Computed values

With r2SCAN+rVV10, we obtain for a gain peak (mostly the symmetric C-H stretch of CH2 bonded to C and O) in the infrared difference spectrum (after less before, reacting groups only, field normal to the surface, 20 cm-1 line width) of the step O-H* + Hf(OEt)4 → O-Hf(OEt)3* + EtOH on hydroxylated α-cristobalite SiO2(101) (single silanols, 4.9 OH/nm²) (computational cell 1.6 nm² in area) (remark: such values missed their lab check in r2SCAN+rVV10; the product may have lower forms) a harmonic wavenumber of 2981 cm-1.
Calculations on Al on Hf's site next to S on O's site in monoclinic HfO2 (P21/c) (in its lowest form at each charge) with HSE06 (remark: not checked against measurements) yield a change in formation energy at a hydrostatic volume change of -1.5% (charge +3, Fermi level at the valence band top) of 25 meV, a change in formation energy at a hydrostatic volume change of +1.5% (charge +3, Fermi level at the valence band top) of -81 meV, a change in formation energy at -2% biaxial strain in the (001) plane (charge +3, Fermi level at the valence band top) of 76 meV, a change in formation energy at +2% biaxial strain in the (001) plane (charge +3, Fermi level at the valence band top) of -268 meV, a change in formation energy at -1% strain under uniaxial stress along [100] (charge +3, Fermi level at the valence band top) of -61 meV and a change in formation energy at +1% strain under uniaxial stress along [100] (charge +3, Fermi level at the valence band top) of 45 meV.